We ran r²SCAN+rVV10 on Br₄InLi (I4̄) and found that its volume is 31.1 Å³ per atom.

We ran DFT-r2SCAN on B₂CsO₆V (Cc) (remark: without LO-TO splitting) and found that its highest Γ-point phonon frequency is 1444 cm-1.

When matlockite-type BiIO is calculated with r²SCAN, of the electrons alone, at long wavelengths, the n is 2.566 and the birefringence Δn is 0.513.

We ran r²SCAN+rVV10 on Ca₃O₄Pt (C2/m) and found that its theoretical Eg is 1.64 eV.